{"compound": "wurtzite zinc oxide(10-10)", "system": "slab thickness = 8.5 Å", "method": "DFT (PBE)", "surface energy γ [J m-2]": 0.83}
{"compound": "ordered W0.25Mo0.75(010)", "space_group": "Immm, #71", "system": "slab thickness = 6.7 Å", "method": "PET-MAD-S 1.6 (machine-learned potential)", "surface energy γ [J m-2]": 3.14}
{"compound": "BaNi2P2", "space_group": "I4/mmm", "system": "(100) surface, 4.0 Å film", "method": "DFT (PBE)", "surface energy γ [J m-2]": 0.72}
{"compound": "Ga2AsN(010)", "space_group": "Cm, #8", "system": "slab thickness = 16.0 Å", "method": "DFT (PBEsol)", "surface energy γ [J m-2]": 0.65}
{"compound": "SnGe2Se2Te(11-20)", "space_group": "P3m1, #156", "system": "slab thickness = 6.2 Å", "method": "DFT (PBE)", "surface energy γ [J m-2]": 0.30}
{"compound": "PbCdS2(100)", "space_group": "Pmn21, #31", "system": "slab thickness = 7.7 Å", "method": "DFT (PBEsol)", "surface energy γ [J m-2]": 0.34}
{"compound": "titanium dioxide(B)", "system": "(100) surface, slab thickness = 11.7 Å", "method": "rigid-ion Morse (force field)", "surface energy γ [J m-2]": 1.27, "measured": "TiO2 (rutile, P42/mnm): mean surface energy = 2.2 J/m² (anhydrous surface)"}
{"compound": "In2AlAs3", "space_group": "I-4m2", "system": "(100) surface, 6.3 Å film", "method": "DFT (LDA)", "remark": "doubtful: it includes the strain energy of another functional's geometry", "surface energy γ [J m-2]": 0.76}
{"compound": "rhombohedral lithium niobate(11-20)", "space_group": "R3c, #161", "system": "slab thickness = 5.2 Å", "method": "SevenNet-l3i5 (machine-learned potential)", "surface energy γ [J m-2]": 0.75}
{"compound": "LaSbTe(100)", "space_group": "P4/nmm, #129", "system": "slab thickness = 4.4 Å", "method": "DFT (PBE)", "surface energy γ [J m-2]": 0.46}
{"compound": "Ti2GaAs3", "space_group": "P-6m2", "system": "(11-20) surface, 5.4 Å film", "method": "DFT (r2SCAN)", "remark": "doubtful: it includes the strain energy of another functional's geometry", "surface energy γ [J m-2]": 0.89}
{"compound": "hcp ruthenium(10-10)", "system": "slab thickness = 4.7 Å", "method": "DFT (PBEsol)", "remark": "doubtful: it includes the strain energy of another functional's geometry", "surface energy γ [J m-2]": 3.20}